{"formula": "Y2S3", "sg": "Fddd, no. 70", "case": "constrained to the Sc2S3 lattice", "xc": "r²SCAN", "theoretical lowest direct bandgap [eV]": 1.365, "observed": "unstrained Y2S3 (monoclinic, P21/m): band gap = 2.58 eV"}
{"formula": "B3 BeTe", "case": "+1.5% [110]/[001] shear strain", "xc": "MACE-MPA-0+D3(BJ) (machine-learned potential)", "frequency of the lowest Γ-point optical mode (negative values denote imaginary frequencies) [cm^-1]": 480.4}
{"formula": "Sr4N2HCl", "sg": "R-3m, no. 166", "xc": "GGA-PBEsol", "B_0 [GPa]": 48}
{"formula": "MgNi2Si2", "sg": "I4/mmm, no. 139", "xc": "HISS", "theoretical energy band gap [eV]": 0.00}
{"formula": "Hf2C", "sg": "P-31m, no. 162", "xc": "HSE06", "density of states within about 0.2 eV of the Fermi energy [states/eV per atom]": 0.636}
{"formula": "PbPtS2Se2", "sg": "Imm2, no. 44", "xc": "GGA-PBEsol", "Debye temperature from elastic constants [K]": 182.1}
{"formula": "SnGe3S8", "sg": "P-4", "xc": "vdW-DF", "remark": "doubtful: it includes the strain energy of another functional's geometry", "ΔE_f [eV per atom]": -0.39}
{"formula": "MgCdAl4O8", "sg": "F-43m", "xc": "HSE06", "theoretical energy band gap [eV]": 5.40}
{"formula": "ordered Sr0.75Ca0.25O", "sg": "Cmmm, no. 65", "xc": "PET-MAD-S 1.6 (machine-learned potential)", "remark": "without LO-TO splitting", "maximum zone-center phonon frequency (no LO-TO splitting) [cm^-1]": 455}
{"formula": "W2IrCo", "sg": "P4/mmm, no. 123", "xc": "HSEsol", "Debye temperature from elastic constants [K]": 446.0}
{"formula": "Mo2O3", "sg": "R-3c, no. 167", "case": "+0.5% uniaxial strain parallel to [11-20]", "xc": "r2SCAN+SOC", "density of states within about 0.2 eV of the Fermi energy [states/eV per atom]": 0.141, "energy difference ΔE with respect to the unstrained lattice [meV per atom]": 0.251, "tension-positive uniaxial stress [GPa]": 1.559}
{"formula": "NbPt2SSe5", "sg": "P3m1, no. 156", "xc": "rVV10", "density of states within about 0.2 eV of the Fermi energy [states/eV per atom]": 0.330, "arithmetic mean of the Voigt and Reuss shear moduli [GPa]": 26.58, "E_VRH [GPa]": 66.80, "elastic modulus C11 [GPa]": 137.8, "elastic modulus C12 [GPa]": 41.65, "elastic modulus C13 [GPa]": 26.77}
{"formula": "GaBr2I", "sg": "P63/mmc, no. 194", "xc": "LDA", "remark": "doubtful: it relaxed to a cell whose proportions differ from the given one's by over 8%", "conduction-band effective mass [m₀]": 0.38}
{"formula": "YAlB", "sg": "Cmcm, no. 63", "xc": "AM05", "ΔE_f [eV per atom]": -0.22}
{"formula": "MnCo2Zn4", "sg": "R-3m, no. 166", "case": "constrained to the MnCo2Al4 lattice", "xc": "GGA-PBEsol", "theoretical energy band gap [eV]": 0.00}
{"formula": "ZrIrPtAu", "sg": "Pmmm, no. 47", "xc": "HSE06", "B_0 [GPa]": 233}
{"formula": "SrPdO3", "sg": "C2/m, no. 12", "case": "biaxially strained by +1% in the (010) plane", "xc": "PET-OMAD-S (machine-learned potential)", "mean atomic volume [Å^3/atom]": 13.5}
{"formula": "ZnGa3Ge4", "sg": "Imm2, no. 44", "xc": "LDA", "theoretical energy band gap [eV]": 0.00}
{"formula": "Zr3GeO8", "sg": "Pmmm", "xc": "optPBE-vdW", "theoretical energy band gap [eV]": 1.27}
{"formula": "Cs3RbNa2P2", "sg": "P3m1, no. 156", "xc": "GGA-PBEsol", "B_0 [GPa]": 10}
{"formula": "Cu2ZrTe3", "sg": "C2/m, no. 12", "case": "at p = 2 GPa", "xc": "LDA", "density of states within about 0.4 eV of the Fermi energy [states/eV per atom]": 0.141}
{"formula": "CsRb2KH4", "sg": "P4/mmm", "xc": "HSE06", "B_0 [GPa]": 12}
{"formula": "Mg4Te3O", "sg": "P-43m, no. 215", "xc": "SevenNet-0 (machine-learned potential)", "remark": "without LO-TO splitting", "maximum zone-center phonon frequency (no LO-TO splitting) [cm^-1]": 344}
{"formula": "Na2BaSiS4", "sg": "I-42m, no. 121", "xc": "SCAN", "ΔE_f [eV per atom]": -1.55}